Simulation summary

r²SCAN predicts that an O atom (of a hydroxyl; neighbours Zn at 2.05 Å (which has 4 O), Ga at 2.08 Å (5 O), Zn at 2.15 Å (4 O); H at 0.978 Å; 0.98 Å from the defect) at interstitial H (charge +1; as a hydroxyl; nearest metals Zn at 2.4 Å, Ga at 2.4 Å, Zn at 2.4 Å, Ga at 2.6 Å and Zn at 3.0 Å) in amorphous Ga-Zn oxide (Ga:Zn = 1:1) (remark: not checked against measurements; a learned potential made the glass; without the cell's charged background, about 0.2 eV higher per unit of positive charge; with the core hole its sign may differ) has a ΔE_B(O 1s, initial state) with respect to the pristine-film O average of 1.03 eV and an initial-state oxygen 1s core-electron binding energy minus that of the same atom without the defect of 1.34 eV.